First-principles data

When the reaction Ge-Se + HCl → Ge-Cl + H-Se of one molecule with one Ge-Se bond in amorphous GeSe (at one 2.4 Å bond picked as typical, with the attacked Ge bonded to 2 Se and 2 Ge, and the leaving Se to 2 Ge at an angle of 96° to the bond) is calculated with r2SCAN+rVV10 (remark: a learned potential made the glass), the zero-point correction to the energy of the molecule beside the bond before it reacts (relative to the free gas and the empty glass) is 0.02 eV.